DFT results

## Li4MgCrN4 (No. 121), no spin
r2SCAN results
density: 2.76 g/cm³
cohesive energy: 3.70 eV/atom

## CsPdF3 (No. 221)
r2SCAN results
magnetisation: 0.00 T

## LiCu3 (P4/mmm)
PBEsol results
density: 6.94 g/cm³
states at Fermi level: 0.31 per eV per atom

## C15 TaCo2 (No. 227), no spin
PBE results
shear modulus: 128 GPa
Young's modulus: 328 GPa

## Hf3Ta2Pt3 (No. 193)
PBE results
computed band gap: 0.0 eV

## Ca3Ni5Ga (No. 2)
r2SCAN, from the elastic constants results
longitudinal sound speed of a polycrystal: 5.18 km/s
shear sound speed of a polycrystal: 2.76 km/s
Debye temperature from the elastic constants: 366 K

## Na2Sb3F11 (C2/m)
r2SCAN+rVV10 results
computed least direct gap: 2.50 eV

## Rb2AgIrF6 (Fm-3m)
PBEsol results
magnetic moment: 0.0 μB per atom

## BaPr2MnS5 (I4/mcm)
PBE results
remark: 4f moments left out
magnetic moment: 0.0 μB per atom

## Ag2Re4O13 (No. 139)
r2SCAN results
density: 8.38 g/cm³
energy above competing phases: 133 meV/atom
cohesive energy: 5.26 eV/atom
states at Fermi level: 0.15 per eV per atom

## SrGdMoO4 (No. 36)
r2SCAN+U results
magnetic moment: 0.0 μB per atom

## KGd(SeO4)2 (No. 164)
r2SCAN results
density: 3.77 g/cm³
energy above competing phases: -2 meV/atom
cohesive energy: 4.37 eV/atom

## rutile SnO2 (P42/mnm)
DD-r2SCANH with spin-orbit coupling results
computed band gap: 4.1 eV
experiment: band gap 3.6 eV (n-type)

## schafarzikite-type NiSb2O4
r2SCAN+U results
largest altermagnetic splitting: 0.23 eV
lead of the best altermagnetic order over the best other: 2.9 meV per magnetic atom

## MnHfO3 (R3c), double counting: following, kelvin: 600
PBEsol+DMFT at 600 K results
magnetic ions' share of the states at the poorer edge of the gap by DMFT, taken as 0 if there is no gap or a wide band sets it: 7 %
mean lasting moment of the Mn atoms by DMFT: 4.8 μB

## LaYCo4 (No. 160)
r2SCAN results
computed band gap: 0.0 eV

## MnN4H8Cl2 (No. 12)
r2SCAN+rVV10 results
magnetic moment: 0.0 μB per atom

## demicheleite-(Br) (BiSBr)
an optimally tuned hybrid with spin-orbit coupling results
computed band gap: 2.2 eV
experiment: optical gap 1.96 eV (optical absorption)

## Ba2CuPdO4 (C2/m)
r2SCAN results
volume: 17 Å³ per atom

## Nb5ReRu4 (No. 166)
PBE results
density: 10.87 g/cm³
energy above competing phases: 4 meV/atom
cohesive energy: 7.19 eV/atom
states at Fermi level: 0.97 per eV per atom

## Hf2Fe3Zn (No. 194)
r2SCAN results
density: 11.14 g/cm³
cohesive energy: 4.90 eV/atom
states at Fermi level: 0.527 per eV per atom

## Ni4BeAl2Si3 (No. 156)
PBEsol results
volume: 12 Å³ per atom

## NbP (No. 194), no spin
PBE results
volume: 16 Å³ per atom

## UNbO4(OH)2 (P21/c)
HSE06 results
computed least direct gap: 3.28 eV